Calculated properties

Compound; Symmetry; Case; Theory; Remark; Result
cubic strontium dichloride (1 1 1) surface; -; thickness t = 16.0 Å; PBE+D4; -; ionization potential (IP) 7.25 eV
Ta₄NbC₅; R3̄m, no. 166; silicon incorporated on the carbon sublattice (site 2 of 3), 1/20 substitution; DFT-PBEsol; -; electronic density of states near the Fermi level (within about 0.4 eV) 0.321 states/eV per atom
BaSrTiNbO6; Pmmm; -; vdW-DF; doubtful: it includes the strain energy of another functional's geometry; enthalpy of formation -3.29 eV/atom
HfZr₂Ti₂N₅; C2/m, no. 12; -; DFT-PBE; -; enthalpy of formation -1.71 eV/atom
BST 50/50; Imm2, no. 44; -; rigid-ion Morse (force field); doubtful; mixing enthalpy with respect to Amm2 BaTiO₃ and Amm2 SrTiO₃ 5.879 meV atom⁻¹
CsRbTeSe₄; Cm, no. 8; neutral antisite tellurium on the selenium sublattice (site 1 of 2), pure-element reservoirs, 28-atom supercell; DFT (r2SCAN); -; formation energy 0.22 eV
TiMo2Si6; C222; (001) surface, 6.5 Å film; DFT (r2SCAN); -; work function Φ 4.22 eV
antimony oxysulfide; P4/nmm, no. 129; nanosheet, 2 layers thick; PBE+D3(BJ); -; electron affinity (EA) 4.32 eV
TlBiSeTe; R3m; (11-20) surface, 8.7 Å film; DFT-PBEsol; -; ionization potential (IP) 4.56 eV
Ga₃AsP₂ (1 0 0) surface; Cmc2₁, no. 36; thickness t = 5.8 Å; HSE06@PBE; -; electron affinity (EA) 4.29 eV
B3 aluminium antimonide (1 1 0) surface; -; thickness t = 13.1 Å; DFT (LDA); doubtful: it includes the strain energy of another functional's geometry; surface formation energy 0.71 J/m^2
ZnPb; Pm-3m; (110) surface, 7.8 Å film; WC; -; surface formation energy 0.56 J/m^2